Relaxed structures from a DFT study of the etch step (*O)3SiF + HF(g) + H2O(g) → (*O)2SiF2 + *OH + H2O(g) (HF breaking the Si-O back bond, with H2O as the proton's relay) on α-cristobalite SiO2(101) with 4.9 NH2 per nm²

They can include metastable forms, forms that only their symmetry keeps from distorting, and reference structures, such as a clean host or a free molecule. Many lattices were held, and may come from another functional. Learned potentials proposed many of the starting structures, and made any amorphous part.

A slab (2 F, 25 H, 7 N, 57 O and 32 Si atoms), relaxed in r2SCAN+rVV10 with the first 40 atoms held:
123
Lattice="12.8567 0 0 -2.0524 12.6918 0 0 0 22.5" pbc="T T F"
H 7.08 2.814 6
H 3.353 5.987 6
H -0.375 9.16 6
H 8.755 12.333 6
H 1.73 0.184 6.474
H 10.859 3.357 6.474
H 7.132 6.53 6.474
H 3.405 9.703 6.474
O 5.86 1.102 7.332
O 2.133 4.275 7.332
O 11.262 7.448 7.332
O 7.535 10.621 7.332
Si 6.589 2.542 7.355
Si 2.862 5.715 7.355
Si -0.866 8.888 7.355
Si 8.264 12.061 7.355
Si 2.254 0.295 7.843
O 9.267 0.518 7.774
Si 11.383 3.467 7.843
O 5.539 3.691 7.774
Si 7.656 6.64 7.843
O 1.812 6.864 7.774
Si 3.929 9.813 7.843
O 10.941 10.037 7.774
O 0 2.816 7.898
O 9.129 5.989 7.898
O 5.402 9.162 7.898
O 1.675 12.335 7.898
Si 5.232 0.017 8.345
O 2.383 1.84 8.29
Si 1.505 3.19 8.345
O 11.512 5.013 8.29
Si 10.634 6.363 8.345
O 7.785 8.186 8.29
Si 6.907 9.536 8.345
O 4.058 11.358 8.29
O 7.806 2.577 8.414
O 4.078 5.75 8.414
O 0.351 8.923 8.414
O 9.481 12.096 8.414
Si 5.377 4.892 8.85
Si 10.779 11.24 8.846
Si 9.103 1.717 8.856
O 10.409 2.669 8.869
O 6.68 5.85 8.867
Si 1.651 8.067 8.853
O 2.955 9.023 8.869
O -0.772 12.192 8.869
O 5.234 0.664 9.815
O 1.579 3.826 9.82
O 10.71 6.988 9.828
O 6.858 10.209 9.819
O 5.201 4.299 10.343
O 10.568 10.667 10.341
O 8.903 1.146 10.363
O 1.472 7.506 10.358
O 9.411 5.209 11.246
O 0.371 2.049 11.315
Si 1.045 3.519 11.306
Si 10.181 6.631 11.305
Si 4.79 0.468 11.352
O 5.82 8.391 11.373
Si 6.556 9.827 11.353
O -0.029 10.279 11.64
O 2.24 11.645 11.585
O 3.617 1.518 11.716
O -0.047 4.642 11.685
O 11.073 0.637 11.795
Si 9.602 1.286 11.819
Si 5.807 4.395 11.84
Si 2.105 7.602 11.845
O 9.119 7.741 11.768
Si -1.561 10.77 11.781
O 7.292 3.729 11.898
O 3.613 7.021 11.856
O 5.594 10.902 12.121
H 6.547 1.589 12.15
O 7.936 9.928 12.169
O 6.083 0.754 12.292
O 9.69 2.822 12.299
Si 8.808 4.178 12.337
O 5.933 5.927 12.337
Si 12.562 0.999 12.351
O 2.248 3.632 12.374
O 11.392 6.668 12.368
Si 5.122 7.327 12.377
O 2.183 9.127 12.396
Si 1.39 10.539 12.395
O -1.542 12.282 12.361
O 4.864 3.552 12.837
Si -0.17 5.804 12.815
O 1.168 6.726 12.834
Si 9.094 8.99 12.798
O 10.495 9.81 12.816
O 8.706 0.533 12.942
Si 3.479 2.69 12.857
Si 5.964 11.849 13.372
N -0.215 1.68 13.907
N 8.952 4.887 13.876
H -0.405 2.673 14.017
H 8.785 5.883 13.988
N 5.262 7.938 13.966
N 1.19 11.078 14.012
H 0.64 11.93 14.089
H 4.812 8.824 14.162
F 4.716 12.005 14.327
N 3.138 2.157 14.41
N -0.425 5.137 14.354
N 8.747 8.426 14.365
F 6.972 11.134 14.37
H 2.162 1.999 14.626
H 7.754 8.324 14.558
H 12.268 1.164 14.692
H 8.609 4.385 14.683
H 11.477 5.117 14.691
H 5.07 7.296 14.724
H 0.81 10.394 14.656
H 3.758 1.587 14.982
H 0.242 5.281 15.096
H 9.189 8.905 15.136
H 2.357 12.097 15.286
H 5.567 0.16 15.91
O 4.613 0.067 15.974

A slab (2 F, 25 H, 7 N, 57 O and 32 Si atoms), relaxed in r2SCAN+rVV10 with the first 40 atoms held:
123
Lattice="12.8567 0 0 -2.0524 12.6918 0 0 0 22.5" pbc="T T F"
H 7.08 2.814 6
H 3.353 5.987 6
H -0.375 9.16 6
H 8.755 12.333 6
H 1.73 0.184 6.474
H 10.859 3.357 6.474
H 7.132 6.53 6.474
H 3.405 9.703 6.474
O 5.86 1.102 7.332
O 2.133 4.275 7.332
O 11.262 7.448 7.332
O 7.535 10.621 7.332
Si 6.589 2.542 7.355
Si 2.862 5.715 7.355
Si -0.866 8.888 7.355
Si 8.264 12.061 7.355
Si 2.254 0.295 7.843
O 9.267 0.518 7.774
Si 11.383 3.467 7.843
O 5.539 3.691 7.774
Si 7.656 6.64 7.843
O 1.812 6.864 7.774
Si 3.929 9.813 7.843
O 10.941 10.037 7.774
O 0 2.816 7.898
O 9.129 5.989 7.898
O 5.402 9.162 7.898
O 1.675 12.335 7.898
Si 5.232 0.017 8.345
O 2.383 1.84 8.29
Si 1.505 3.19 8.345
O 11.512 5.013 8.29
Si 10.634 6.363 8.345
O 7.785 8.186 8.29
Si 6.907 9.536 8.345
O 4.058 11.358 8.29
O 7.806 2.577 8.414
O 4.078 5.75 8.414
O 0.351 8.923 8.414
O 9.481 12.096 8.414
Si 9.104 1.723 8.845
Si 5.376 4.893 8.847
Si 10.777 11.237 8.847
O 10.412 2.67 8.868
O 6.679 5.848 8.866
Si 1.649 8.065 8.853
O 2.955 9.019 8.867
O -0.772 12.189 8.868
O 5.272 0.637 9.839
O 1.565 3.824 9.828
O 10.682 6.998 9.825
O 6.932 10.164 9.833
O 8.9 1.152 10.347
O 5.164 4.304 10.332
O 10.542 10.662 10.337
O 1.444 7.496 10.351
Si 4.701 0.345 11.317
O 0.23 2.088 11.25
Si 0.96 3.535 11.293
O 9.276 5.312 11.253
Si 10.083 6.714 11.295
O 5.595 8.471 11.337
Si 6.388 9.877 11.32
O 1.92 11.597 11.312
O 3.654 1.495 11.74
O -0.102 4.687 11.664
O 9.069 7.911 11.678
O 5.355 11.058 11.734
Si 9.507 1.347 11.83
Si 5.764 4.446 11.827
O -0.206 10.146 11.837
Si -1.684 10.787 11.82
O 10.972 0.686 11.943
O 7.236 3.798 11.906
O 3.507 6.981 11.933
Si 2.022 7.61 11.859
Si 12.509 1.024 12.329
O 9.617 2.882 12.302
O 5.88 5.994 12.285
O -1.555 12.34 12.276
O 5.917 0.41 12.395
O 2.147 3.554 12.397
Si 8.736 4.254 12.365
O 11.286 6.704 12.375
Si 5.024 7.362 12.375
O 2.13 9.15 12.359
O 7.6 9.925 12.38
Si 1.283 10.531 12.363
Si 3.456 2.697 12.81
O 4.762 3.656 12.822
Si -0.275 5.833 12.811
O 1.043 6.784 12.847
Si 8.899 9.051 12.822
Si 5.184 12.268 12.773
O 8.532 0.538 12.86
O 10.218 9.996 12.859
N -0.245 1.618 13.94
N 8.891 4.927 13.893
N 1.369 11.217 13.911
N 5.218 7.98 13.953
H -0.391 2.621 14.067
H 8.733 5.909 14.083
H 0.93 12.115 14.075
H 4.839 8.896 14.162
F 5.01 11.678 14.233
N -0.451 5.104 14.334
H 0.636 1.381 14.388
N 3.155 2.011 14.353
N 8.644 8.362 14.351
H 11.477 4.837 14.647
H 7.676 8.277 14.641
H 9.617 0.707 14.695
H 9.101 4.382 14.72
H 5.045 7.354 14.728
H 1.305 10.629 14.729
H 11.144 1.047 14.825
H 3.948 1.541 14.777
H 2.762 2.646 15.038
H 0.09 5.459 15.108
H 9.242 8.615 15.122
O 10.288 0.993 15.33
H 10.149 2.393 15.734
F 10.159 3.36 15.96

A slab (2 F, 25 H, 7 N, 57 O and 32 Si atoms), relaxed in r2SCAN+rVV10 with the first 40 atoms held:
123
Lattice="12.8567 0 0 -2.0524 12.6918 0 0 0 22.5" pbc="T T F"
H 7.08 2.814 6
H 3.353 5.987 6
H -0.375 9.16 6
H 8.755 12.333 6
H 1.73 0.184 6.474
H 10.859 3.357 6.474
H 7.132 6.53 6.474
H 3.405 9.703 6.474
O 5.86 1.102 7.332
O 2.133 4.275 7.332
O 11.262 7.448 7.332
O 7.535 10.621 7.332
Si 6.589 2.542 7.355
Si 2.862 5.715 7.355
Si -0.866 8.888 7.355
Si 8.264 12.061 7.355
Si 2.254 0.295 7.843
O 9.267 0.518 7.774
Si 11.383 3.467 7.843
O 5.539 3.691 7.774
Si 7.656 6.64 7.843
O 1.812 6.864 7.774
Si 3.929 9.813 7.843
O 10.941 10.037 7.774
O 0 2.816 7.898
O 9.129 5.989 7.898
O 5.402 9.162 7.898
O 1.675 12.335 7.898
Si 5.232 0.017 8.345
O 2.383 1.84 8.29
Si 1.505 3.19 8.345
O 11.512 5.013 8.29
Si 10.634 6.363 8.345
O 7.785 8.186 8.29
Si 6.907 9.536 8.345
O 4.058 11.358 8.29
O 7.806 2.577 8.414
O 4.078 5.75 8.414
O 0.351 8.923 8.414
O 9.481 12.096 8.414
Si 9.107 1.721 8.847
Si 10.778 11.238 8.85
O 10.41 2.674 8.867
Si 5.377 4.892 8.851
O 6.68 5.848 8.867
Si 1.648 8.064 8.853
O 2.954 9.02 8.868
O -0.772 12.191 8.868
O 5.242 0.649 9.838
O 1.542 3.84 9.815
O 10.678 7.001 9.822
O 6.936 10.168 9.831
O 8.921 1.136 10.341
O 5.179 4.31 10.345
O 10.564 10.665 10.345
O 1.444 7.491 10.351
Si 4.675 0.372 11.321
O 0.246 2.138 11.33
Si 0.965 3.586 11.293
O 9.34 5.322 11.332
Si 10.097 6.748 11.302
O 5.597 8.468 11.319
Si 6.376 9.881 11.311
O 1.88 11.631 11.328
O -0.092 4.747 11.658
O 9.065 7.937 11.657
O 5.324 11.047 11.715
Si 9.528 1.32 11.832
O 3.626 1.522 11.762
Si 5.791 4.461 11.84
Si -1.687 10.806 11.838
O 10.999 0.666 11.941
O 7.262 3.818 11.916
O 3.513 6.98 11.928
Si 2.034 7.621 11.852
O -0.213 10.151 11.9
O 9.635 2.863 12.274
O 2.199 3.654 12.336
O 5.894 6.009 12.296
O 2.15 9.167 12.327
O -1.553 12.355 12.295
O 5.908 0.421 12.377
Si 12.517 1.05 12.377
Si 8.767 4.23 12.39
O 11.311 6.791 12.368
Si 5.028 7.372 12.369
O 7.576 9.929 12.386
Si 1.291 10.54 12.375
Si 5.179 12.277 12.737
O 8.536 0.507 12.825
Si 3.469 2.763 12.797
O 4.797 3.674 12.85
Si -0.27 5.889 12.804
Si 8.884 9.065 12.812
O 1.06 6.818 12.869
O 10.194 10.021 12.864
N -0.124 1.695 13.943
N 5.213 8.01 13.941
N 1.448 11.191 13.938
N 8.949 4.863 13.956
H -0.316 2.687 14.074
H 8.778 5.858 14.085
H 4.847 8.938 14.124
H 1.052 12.102 14.132
F 4.966 11.67 14.198
N -0.536 5.152 14.316
N 8.642 8.348 14.333
N 3.203 2.145 14.387
H 2.249 1.788 14.479
H 11.338 4.989 14.533
H 7.676 8.258 14.628
H 12.347 1.175 14.721
H 8.5 4.328 14.693
H 5.004 7.404 14.723
H 1.35 10.589 14.742
H 4.67 1.249 15.072
F 7.274 2.688 15.127
H 3.313 2.858 15.102
H -0.048 5.513 15.122
H 9.243 8.597 15.103
H 5.758 0.139 15.191
H 6.58 2.02 15.292
O 5.492 0.993 15.557

A slab (2 F, 25 H, 7 N, 57 O and 32 Si atoms), relaxed in r2SCAN+rVV10 with the first 40 atoms held:
123
Lattice="12.8567 0 0 -2.0524 12.6918 0 0 0 22.5" pbc="T T F"
H 7.08 2.814 6
H 3.353 5.987 6
H -0.375 9.16 6
H 8.755 12.333 6
H 1.73 0.184 6.474
H 10.859 3.357 6.474
H 7.132 6.53 6.474
H 3.405 9.703 6.474
O 5.86 1.102 7.332
O 2.133 4.275 7.332
O 11.262 7.448 7.332
O 7.535 10.621 7.332
Si 6.589 2.542 7.355
Si 2.862 5.715 7.355
Si -0.866 8.888 7.355
Si 8.264 12.061 7.355
Si 2.254 0.295 7.843
O 9.267 0.518 7.774
Si 11.383 3.467 7.843
O 5.539 3.691 7.774
Si 7.656 6.64 7.843
O 1.812 6.864 7.774
Si 3.929 9.813 7.843
O 10.941 10.037 7.774
O 0 2.816 7.898
O 9.129 5.989 7.898
O 5.402 9.162 7.898
O 1.675 12.335 7.898
Si 5.232 0.017 8.345
O 2.383 1.84 8.29
Si 1.505 3.19 8.345
O 11.512 5.013 8.29
Si 10.634 6.363 8.345
O 7.785 8.186 8.29
Si 6.907 9.536 8.345
O 4.058 11.358 8.29
O 7.806 2.577 8.414
O 4.078 5.75 8.414
O 0.351 8.923 8.414
O 9.481 12.096 8.414
Si 9.106 1.722 8.846
Si 5.377 4.893 8.849
O 10.41 2.673 8.866
O 6.68 5.849 8.866
Si 1.647 8.064 8.852
O 2.953 9.02 8.868
Si 10.778 11.236 8.852
O -0.772 12.191 8.868
O 5.256 0.644 9.838
O 1.547 3.833 9.821
O 10.679 7.011 9.817
O 6.923 10.171 9.832
O 8.91 1.145 10.342
O 5.184 4.306 10.341
O 1.44 7.48 10.345
O 10.572 10.655 10.344
Si 4.668 0.394 11.315
O 0.216 2.161 11.332
Si 0.957 3.596 11.3
O 9.312 5.351 11.313
Si 10.085 6.768 11.293
O 5.557 8.506 11.336
Si 6.363 9.903 11.316
O 1.888 11.65 11.363
O 9.06 7.966 11.64
O 3.629 1.561 11.716
O -0.086 4.773 11.651
O 5.331 11.091 11.723
Si 9.521 1.352 11.828
Si 5.784 4.479 11.836
Si 2.023 7.634 11.847
Si -1.696 10.819 11.844
O 10.978 0.678 11.943
O 7.251 3.825 11.94
O 3.499 6.986 11.938
O -0.228 10.15 11.935
O 9.635 2.898 12.257
O 5.896 6.034 12.263
O 2.142 9.186 12.289
O -1.572 12.373 12.266
O 5.881 0.446 12.399
Si 12.5 1.063 12.378
O 2.179 3.651 12.361
Si 8.76 4.262 12.384
O 11.291 6.798 12.368
Si 5.013 7.383 12.371
O 7.561 9.943 12.39
Si 1.274 10.555 12.392
Si 5.172 12.319 12.739
O 8.51 0.574 12.837
Si 3.469 2.77 12.787
O 4.776 3.713 12.846
Si -0.281 5.907 12.802
Si 8.874 9.08 12.809
O 1.041 6.848 12.87
O 10.176 10.044 12.871
N -0.146 1.696 13.942
N 8.947 4.9 13.944
N 1.313 11.226 13.947
N 5.211 7.984 13.957
H -0.317 2.688 14.093
H 8.799 5.9 14.06
H 4.804 8.883 14.181
F 4.948 11.741 14.214
H 1.865 12.04 14.166
N -0.547 5.17 14.314
N 8.633 8.345 14.321
H 2.458 1.497 14.422
N 3.293 2.08 14.358
H 11.329 5.006 14.532
H 7.668 8.241 14.614
H 12.37 1.163 14.731
H 8.471 4.394 14.688
H 5.052 7.338 14.719
H 1.106 10.687 14.772
H 4.854 1.435 15.074
H 3.211 2.782 15.089
H -0.056 5.529 15.12
H 9.233 8.585 15.095
H 6.096 0.483 15.258
O 5.656 1.258 15.629
H 6.548 2.482 15.613
F 7.09 3.294 15.623
